DFT results

| formula | symmetry | system | method | remark | γ_surf [J m⁻²] |
|---|---|---|---|---|---|
| hexagonal S2TeZn3 (10-10) surface | P63mc, No. 186 | 10.3 Å film | vdW-DF-cx | doubtful: it includes the strain energy of another functional's geometry | 0.8 |
| cubic AlFeHfPt (110) surface | F-43m, No. 216 | 4.4 Å film | MACE-MPA-0 (machine-learned potential) | - | 1.7 |
| ScZr2Co | Pnma | (100) surface, 6.2 Å film | MACE-MPA-0 (machine-learned potential) | - | 1.7 |
| orthorhombic Ge5Y2 (100) surface | Pmmn, No. 59 | 5.8 Å film | PET-OMat-S (machine-learned potential) | - | 1.0 |
| hexagonal BiC2InNb4 (11-20) surface | P-6m2, No. 187 | 8.1 Å film | DFT-LDA | doubtful: it includes the strain energy of another functional's geometry | 2.3 |
| tetragonal Al5Ta4 (100) surface | I4/mmm, No. 139 | 8.8 Å film | DFT (r2SCAN) | - | 2.1 |
| tetragonal OScTi (110) surface | P4/nmm, No. 129 | 8.9 Å film | DFT (PBEsol) | - | 1.5 |
| cubic AgLaYZn (110) surface | F-43m, No. 216 | 15.5 Å film | HSEsol | doubtful: it includes the strain energy of another functional's geometry | 1.0 |